First-principles data

polar orthorhombic HfO2 (space group 29) with cation-site Y at 6.25% and compensating O vacancies on 1.56% of the O sublattice, biaxially strained (-3%) (001) film, single Hf30Y2O63 SQS, coherent polarization reversal, O-crossing path through Pbcm (cation planes traversed) by LDA (remark: the same calculation in r2SCAN+rVV10 missed its lab check; real films switch at far lower fields) → intrinsic switching field from the maximum slope of the energy path, forward 20.8 MV/cm, E_c (intrinsic, max. path slope, backward) 19.9 MV/cm
amorphous gallium-zinc oxide (2:1 Ga:Zn), Ga atom (bonded to 4 O at 1.81 to 1.88 Å) (the higher in coupling of 2 such), sample 5, generated by quenching, no defect introduced by LAK on r²SCAN geometries (remark: such values missed their lab check; a learned potential made the glass; the sign means little, as η is near 1) → ⁷¹Ga NMR quadrupolar coupling parameter C_Q 14.4 MHz
sp²-bonded amorphous BN, reaction B-N + H2S → B-SH + H-N of one molecule with one B-N bond, one representative bond, d(B–N) = 1.46 Å, forming ∠B–N–B = 121° and 129°, attacked B bound to 3 N, leaving N to 3 B by transition-state theory on r²SCAN+rVV10 (remark: not checked against measurements; the glass is a bond-switching model; no tunnelling or back reaction) → log10 of the pre-exponential factor in s⁻¹ at 25 °C, including the zero-point contribution 12.9, log10(k/s⁻¹) at 400 °C, with the molecule already next to the bond -1.5, base-10 logarithm of the per-bond reaction rate in s⁻¹ under equilibrium with the gas phase (p = 1 bar, T = 400 °C) -5.3, log10 of the pre-exponential factor in s⁻¹ at 400 °C, including the zero-point contribution 12.2, log10(k/s⁻¹) at 900 °C, with the molecule already next to the bond 4.1, base-10 logarithm of the per-bond reaction rate in s⁻¹ under equilibrium with the gas phase (p = 1 bar, T = 900 °C) -0.8
reaction AlBrCl2* → AlCl2* + Br* on Al-terminated D023-ZrAl3(110) by rev-vdW-DF2 (remark: this method missed its lab check) → reaction barrier measured from the adsorbed reactant 0.06 eV, E_a,app (from the gas-phase reactant) -2.21 eV
reactant complex of the gas-phase reaction Mo(MeCp)(CO)(NO) + SiH(OSiH3)3 → MoH(Si(OSiH3)3)(MeCp)(CO)(NO), singlet; second reactant: a molecular model of a hydride; surface modeled: silica by ωB97X-D3(BJ) → entropy relative to the separated reactants at 298 K and 1 bar -206.5 J/(mol K), molybdenum–silicon interatomic distance for the additional bond joining the reactants 2.47 Å, Mayer bond order of the additional Mo–Si bond between the two reactants 0.75, molybdenum–hydrogen interatomic distance for the additional bond joining the reactants 1.73 Å, Mayer bond order of the additional Mo–H bond between the two reactants 0.62, sum of Hirshfeld charges on the atoms of the first reactant 0.23 e
reaction Ru(dmpd)2* → Ru(CH3C(CH)CHC(CH2)CH3)(dmpd)* + H* on Ru(0001) precovered with 5.0 H per nm², 1.59 nm² cell, dmpd: 2,4-dimethylpentadienyl by rev-vdW-DF2 (remark: this method missed its lab check on clean surfaces' barriers; the search may have missed a lower arrangement of the layer; any barrier to entering the layer is left out) → E_a,app (from the gas-phase reactant) -1.11 eV
Co(tmeda)Cl2 adsorbed on Si-terminated CoSi2(111) precovered with 6.1 Co per nm², 1.49 nm² cell, tmeda: tetramethylethylenediamine by r²SCAN+rVV10//rev-vdW-DF2 (remark: the same calculation in rev-vdW-DF2 missed its lab check on clean surfaces; an adsorbed state may be short-lived) → ΔE_ads (negative for stable adsorption) -2.55 eV
theta-Al2O3 [C2/m], Hf on the Al site, charge 0, spin 1/2, on the Al site with 6 O at a mean 1.93 Å, about Cs symmetry, nucleus: Al with 6 O at 1.81 to 1.99 Å, 3.05 Å from the atom with the most spin, mean of 2 alike by PBEsol on HSE06 geometries → ²⁷Al quadrupolar coupling constant -4.57 MHz, integrated spin magnetization in the atom's Voronoi volume 0.012 electrons
ZrHfO4 [Pc], Sc on the Hf site neighboring Ta on the Hf site, polar orthorhombic phase, Hf and Zr in alternate (001) planes, charge -1, spin 1/2, about C1 symmetry, nucleus: Hf with 7 O at 2.04 to 2.27 Å, 3.79 Å from the atom with the most spin by PBEsol on HSE06 geometries (remark: hardly checked against measurements for such a metal; the isotropic part lacks core polarization) → isotropic component of the ¹⁷⁷Hf hyperfine tensor 2.39 MHz, dipolar ¹⁷⁷Hf hyperfine coupling constant T (A∥ = a_iso + 2T) 0.48 MHz
amorphous InGaZnO_x (In/Ga/Zn molar ratio 4/1/1), Ga atom (bonded to 4 O; 2.72 Å from the defect) at interstitial H (charge +1; as a hydroxyl; nearest metals Ga at 2.7 Å, Ga at 2.7 Å, In at 2.8 Å, In at 2.8 Å and In at 3.0 Å) by LAK on r²SCAN geometries (remark: such values missed their lab check; a learned potential made the glass) → ⁷¹Ga NMR quadrupolar coupling parameter C_Q 16.3 MHz
β-Si3N4, Si antisite on the N site neighboring Ti on the Si site, charge +2, Cs symmetry, local vibrational mode: the 2nd highest of 2, mostly of atoms other than the defect's Si, in a phonon gap by HSE06 at r²SCAN's lattice (remark: its lab check passed, but had no case like this; the ground state's spin is unsure; may lie within the host's longitudinal optical band) → ν_harm 770 1/cm
hydrogen in-diffusion at Cu(100), most weakly bound H adatom at a coverage of 15.4 atoms/nm² (9 per cell), the rest remaining adsorbed, from its most stable surface site to its most stable subsurface site within 2.15 Å of the surface by rev-vdW-DF2 (remark: not checked against measurements; a lower minimum on the outer side makes the barrier from there higher; the saddle leads to a state with another adatom moved) → effective barrier for the overall process, ZPE not included 0.30 eV
amorphous InGaZnO_x (In/Ga/Zn molar ratio 3/1/1), O atom (bonded to 2 Ga and 1 Zn; 2.77 Å from the defect) at an O vacancy holding two H (charge 0; as two H on metals; the missing O was bonded to 4 In; nearest metals In at 2.1 Å, In at 2.2 Å, In at 2.4 Å, In at 2.6 Å and In at 3.8 Å) by r2SCAN (remark: such values missed their lab check; a learned potential made the glass; the structure isn't a minimum in HSE06) → ¹⁷O quadrupole coupling C_Q (eQV_zz/h) 3.94 MHz, asymmetry parameter η of the electric field gradient tensor 0.56
amorphous InGaZnO4 (cooled at 270 K/ps), O atom (bonded to 2 In and 1 Zn; 3.93 Å from the defect) at interstitial H (charge +1; as a hydroxyl; nearest metals Zn at 2.3 Å, Zn at 2.6 Å, In at 2.7 Å, Ga at 2.7 Å and Zn at 2.7 Å) by LAK on r²SCAN geometries (remark: such values missed their lab check; a learned potential made the glass) → ¹⁷O quadrupole coupling C_Q (eQV_zz/h) 2.29 MHz
monoclinic ZrO2 [P2_1/c], Pd on the Zr site, charge +1, spin 1/2, about C1 symmetry, nucleus: Zr with 7 O at 2.03 to 2.39 Å, 2.39 Å from the atom with the most spin by r²SCAN on HSE06 geometries (remark: hardly checked against measurements for such a metal; a lower, rearranged state exists; the isotropic part lacks core polarization; in a test radical the isotropic part was over 25% off the all-electron value) → ⁹¹Zr dipolar hyperfine term T (A∥ = a_iso + 2T) 0.45 MHz
InGaZnO4 (R3m) with Zr on 4% of the In sites (4.9×10²⁰ cm⁻³), crystal with Ga and Zn in separate layers, periodic array of neutral dopants, at the undoped r2SCAN lattice, no spin-orbit coupling by r2SCAN (remark: not checked against measurements) → ε_F − ε_c for the undoped host with a jellium background at matched electron concentration 0.789 eV
3C-SiC [F-43m], B on C's site, net spin 1 μB at charge 0 and 0 μB at charge -1 by HSE06 → offset ΔQ of the potential energy curve minima for charge states 0 and -1 0.76 amu^½ Å, ΔR_max between charge states 0 and -1 0.07 Å
anatase TiO2, vanadium on the Ti site, net spin moment: 1 μB for charge 0, 2 μB for charge -1 by HISS + one-dimensional multiphonon theory with HSE06 coupling (remark: the carrier changes its orbital on the way; the host also self-traps holes; from an extrapolated curve; other routes probably dominate; depends on where the coupling is taken; such values missed their lab check badly, and real capture can be far faster) → direct multiphonon hole capture cross-section at 300 K, charge state -1 3.9e-22 cm²
amorphous gallium-zinc oxide (1:2 Ga:Zn), Ga atom (bonded to 4 O; to 5 O without the defect; 2.37 Å from the defect) at an O vacancy holding one H (charge +1; as H on metal; the missing O was bonded to 2 Ga and 1 Zn; nearest metals Ga at 2.1 Å, Zn at 2.3 Å, Ga at 2.4 Å, Ga at 3.0 Å and Zn at 3.2 Å) by r2SCAN (remark: such values missed their lab check; a learned potential made the glass; includes a lasting rearrangement of the glass) → ⁷¹Ga NMR quadrupolar coupling parameter C_Q 31.7 MHz, asymmetry parameter η of the electric field gradient tensor 0.18
hydroxylated monoclinic HfO2(-111), with 2.3 terminal OH and 2.3 bridging OH per nm², surface O atom (bonded to Hf, and to Hf of the adsorbate; accepting an H bond from O; level with the adsorbate-free surface's top heavy atom) beside the adsorbed product of the step O-Hf(NEtMe)3* + O → O-Hf(NEtMe)2(NMeCHMe)* + OH (earlier: Hf(NEtMe)4 binds at O-H and loses NEtMe as HNEtMe), coverage 0.76 per nm² by r²SCAN ΔSCF on r²SCAN+rVV10 geometries (remark: its lab check passed, but had no case like this; the product may have lower forms) → BE(O 1s) relative to E_vac of the surface prior to adsorption (single-line experimental calibration) 534.97 eV, E_B(O 1s) − E_B(substrate O 1s) -0.23 eV, initial-state O 1s chemical shift referenced to the substrate signal -0.19 eV, final-state contribution to the O 1s core-level shift relative to the substrate peak -0.04 eV
amorphous In-Ga oxide (In:Ga = 1:1), In atom (neighbours O at 2.08, 2.08, 2.10, 2.14 and 2.28 Å; nearest metal In at 3.03 Å; 2.28 Å from the defect) at an O vacancy (charge +2; the missing O was bonded to 1 In and 2 Ga; nearest metals Ga at 2.1 Å, In at 2.3 Å, Ga at 2.4 Å, Ga at 3.0 Å and In at 3.5 Å) by r2SCAN (remark: not checked against measurements; a learned potential made the glass; without the cell's charged background, about 0.2 eV higher per unit of positive charge; with the core hole its sign may differ) → In 1s BE shift (initial state only) vs. mean In BE of the defect-free film 0.33 eV, defect-induced initial-state shift in the In 1s binding energy of the same atom 0.48 eV
hexagonal MoP [P-6m2], Fe on the P site by optB86b-vdW on r²SCAN geometries (remark: not checked against measurements) → solution energy of Fe relative to bulk Fe and bulk P 3.16 eV
Ge(100)-(2×1), with one H on each dimer atom, etch step (*Ge)2GeH2 → the surface without it + GeH2(g) (GeH2 leaving; once the site has reacted with 1 H2), 1.28 nm² cell by rev-vdW-DF2//r²SCAN+rVV10 (remark: r2SCAN+rVV10 missed its lab check on desorption) → energy of reaction to form the isolated products 3.32 eV
M-phase (P21/c) HfO2 (001) film with 6 layers of metal ions and vacuum on both sides, 2×1, bare, 2 Sm for Hf and 1 O vacancy per cell (53 Å²), dopants in the cation layer just beneath the outermost one by r²SCAN+rVV10 (remark: not checked against measurements; includes a move of the O vacancy to the surface) → Sm incorporation energy from bixbyite Sm2O3 with monoclinic HfO2 formed 0.472 eV per Sm, Δ(E_vac,near − E_vac,far) on doping (faces near to and far from the dopants) -1.12 eV